When Li₂(BF₄)F (space group I4₁/amd) is calculated with diffusion Monte Carlo on cohesion (with LDA's fixed nodes), the cohesive energy by diffusion Monte Carlo is 4.92 eV per atom. We ran diffusion Monte Carlo on cohesion (with LDA's fixed nodes) on K₃BS₃ (space group P2₁/c) and found that its cohesive energy by diffusion Monte Carlo is 3.74 eV per atom. We ran diffusion Monte Carlo on cohesion (with LDA's fixed nodes) on K₅Sc₃F₁₄ (space group P4/mnc) and found that its cohesive energy by diffusion Monte Carlo is 4.99 eV per atom. We ran diffusion Monte Carlo on cohesion (with LDA's fixed nodes) on NaBS₂ (space group R3̄c) and found that its cohesive energy by diffusion Monte Carlo is 4.13 eV per atom. When cubic MgZrF₆ is calculated with diffusion Monte Carlo on cohesion (with LDA's fixed nodes), the cohesive energy by diffusion Monte Carlo is 5.541 eV per atom. When Na₄Mg(SCN)₆ (space group P3̄1c) is calculated with diffusion Monte Carlo on cohesion (with LDA's fixed nodes), the cohesive energy by diffusion Monte Carlo is 4.61 eV per atom. We ran diffusion Monte Carlo on cohesion (with LDA's fixed nodes) on rock-salt CaTe (space group Fm-3m) and found that its cohesive energy by diffusion Monte Carlo is 4.05 eV per atom. In the lab, CaTe (Fm-3m) shows a cohesive energy of 662 kJ/mol (heats of formation). When CaSb4Te7 (space group P-3m1) is calculated with diffusion Monte Carlo on cohesion (with LDA's fixed nodes), the cohesive energy by diffusion Monte Carlo is 2.85 eV per atom. We ran diffusion Monte Carlo on cohesion (with LDA's fixed nodes) on orthorhombic SiSe₂ and found that its cohesive energy by diffusion Monte Carlo is 3.80 eV per atom. Experiment gives SiSe2 (phase not stated) a cohesive energy of 3.61 eV per atom (heats of formation). When K₃AlSb₂ (space group Ibam) is calculated with diffusion Monte Carlo on cohesion (with LDA's fixed nodes), the cohesive energy by diffusion Monte Carlo is 2.48 eV per atom. When Sb₂Si₃O₉ (space group P6₃/m) is calculated with diffusion Monte Carlo on cohesion (with LDA's fixed nodes), the cohesive energy by diffusion Monte Carlo is 5.65 eV per atom. When Al4B6O15 (space group R3) is calculated with diffusion Monte Carlo on cohesion (with LDA's fixed nodes), the cohesive energy by diffusion Monte Carlo is 6.63 eV per atom. When MgB2C2 (space group Cmce) is calculated with diffusion Monte Carlo on cohesion (with LDA's fixed nodes), the cohesive energy by diffusion Monte Carlo is 5.988 eV per atom. We ran diffusion Monte Carlo on cohesion (with LDA's fixed nodes) on As₈S₃ (space group R32) and found that its cohesive energy by diffusion Monte Carlo is 2.84 eV per atom. When SrMg₂Sb₂ (space group P3̄m1) is calculated with diffusion Monte Carlo on cohesion (with LDA's fixed nodes), the cohesive energy by diffusion Monte Carlo is 2.91 eV per atom. We ran diffusion Monte Carlo on cohesion (with LDA's fixed nodes) on Sb₃O₄F (space group P2₁/c) and found that its cohesive energy by diffusion Monte Carlo is 4.03 eV per atom. We ran diffusion Monte Carlo on cohesion (with LDA's fixed nodes) on Ba₃AlP₃ (space group Cmce) and found that its cohesive energy by diffusion Monte Carlo is 4.02 eV per atom. We ran diffusion Monte Carlo on cohesion (with LDA's fixed nodes) on SbAs3Te6 (space group P21/m) and found that its cohesive energy by diffusion Monte Carlo is 2.509 eV per atom. We ran diffusion Monte Carlo on cohesion (with LDA's fixed nodes) on Sc₃AlO₆ (space group R3̄) and found that its cohesive energy by diffusion Monte Carlo is 6.91 eV per atom. When Na₆MgCl₈ Suzuki phase is calculated with diffusion Monte Carlo on cohesion (with LDA's fixed nodes), the cohesive energy by diffusion Monte Carlo is 3.42 eV per atom. We ran diffusion Monte Carlo on cohesion (with LDA's fixed nodes) on orthorhombic CaCl₂ (space group Pnnm) and found that its cohesive energy by diffusion Monte Carlo is 4.31 eV per atom. As measured, it has a cohesive energy of 1217.4 kJ/mol (298 K, standard enthalpy of atomisation). We ran diffusion Monte Carlo on cohesion (with LDA's fixed nodes) on Li₂Si₂O₅ (space group Ccc2) and found that its cohesive energy by diffusion Monte Carlo is 5.83 eV per atom. We ran diffusion Monte Carlo on cohesion (with LDA's fixed nodes) on MgZr4O9 (space group C2/m) and found that its cohesive energy by diffusion Monte Carlo is 7.24 eV per atom. We ran diffusion Monte Carlo on cohesion (with LDA's fixed nodes) on Sr₃Al₂O₆ (space group R3̄) and found that its cohesive energy by diffusion Monte Carlo is 5.813 eV per atom. When CaAl₂O₄-II is calculated with diffusion Monte Carlo on cohesion (with LDA's fixed nodes), the cohesive energy by diffusion Monte Carlo is 6.22 eV per atom. We ran diffusion Monte Carlo on cohesion (with LDA's fixed nodes) on Li2CdGeO4 (space group Pmn21) and found that its cohesive energy by diffusion Monte Carlo is 4.37 eV per atom. We ran diffusion Monte Carlo on cohesion (with LDA's fixed nodes) on YAlTe₃ (space group Ama2) and found that its cohesive energy by diffusion Monte Carlo is 4.24 eV per atom. When anti-Ruddlesden–Popper Ca₄As₂O is calculated with diffusion Monte Carlo on cohesion (with LDA's fixed nodes), the cohesive energy by diffusion Monte Carlo is 4.15 eV per atom. We ran diffusion Monte Carlo on cohesion (with LDA's fixed nodes) on Cs₂BeO₂ (space group P2₁/c) and found that its cohesive energy by diffusion Monte Carlo is 4.054 eV per atom. We ran diffusion Monte Carlo on cohesion (with LDA's fixed nodes) on Ca₄ZrN₄ (space group P1̄) and found that its cohesive energy by diffusion Monte Carlo is 4.91 eV per atom. We ran diffusion Monte Carlo on cohesion (with LDA's fixed nodes) on ye'elimite (Ca₄Al₆O₁₂(SO₄)) (space group I4̄3m) and found that its cohesive energy by diffusion Monte Carlo is 5.89 eV per atom. When Na₂H₄Te₂O₇ (space group P1̄) is calculated with diffusion Monte Carlo on cohesion (with LDA's fixed nodes), the cohesive energy by diffusion Monte Carlo is 3.57 eV per atom.